When a Ti atom (in Cl3Ti; bonded to 3 Cl, and to 2 Ge and 2 Si of the surface) of reacted TiCl4 (split into Cl3Ti (on Ge and Si) and Cl (on Si)) on adsorbate-free (100) surface of Si0.5Ge0.5 with p(2×2)-ordered tilted dimers (coverage 0.82 × 10¹⁴ cm⁻²) is calculated with PBEsol ΔSCF on r2SCAN+rVV10 geometries (remark: its lab check passed, but had no case like this; one random arrangement of the alloy; its calibration, in a metal, may not carry over; other products may be lower; less sure, as electrons probably drifted into a level that the hole pulls down; less sure for a transition metal in a compound), the BE(Ti 2p3/2) relative to E_vac of the surface prior to adsorption (single-line experimental calibration) is 460.28 eV.
When the reaction O-H* + Sn(NMe2)4 → O-Sn(NMe2)3* + HNMe2 (first ligand exchange) on OH-terminated anatase TiO2(001) with 4.7 terminal OH groups per nm² (slab model with a 1.28 nm² lateral cell) is calculated with r2SCAN+rVV10 (remark: this method missed its lab check on barriers; a barrierless path may exist; a higher saddle may lie on the way; the saddle covers only a later part of the step), the activation barrier relative to the start of the reaction pathway is 0.09 eV and the ΔE‡ measured from the infinitely separated reactants is -1.65 eV.
When the gas-phase dissociative ionization e⁻ + YCl2(SMe) → YCl2 + SMe⁺ (rearranged) + 2 e⁻ is calculated with CCSD(T)//ωB97X-D3(BJ) (remark: not checked against measurements), the 0 K thermochemical limit for the reaction is 11.65 eV.
We ran r2SCAN+rVV10 on the reaction N-H* + As(NMe2)3 → N-As(NMe2)2* + HNMe2 (first ligand exchange) on β-Si3N4(0001) with NH2 at 6.0 × 10¹⁴ cm⁻² and NH at 6.0 × 10¹⁴ cm⁻² (simulation box cross-sectional area: 1.50 nm2) and found that its vacuum-aligned highest occupied eigenvalue of the initial slab is -4.24 eV, its vacuum-referenced LUMO level of the slab prior to the reaction is -0.54 eV and its change in outward electric dipole moment per cell on forming the activated complex from the unreacted surface is 0.23 e Å.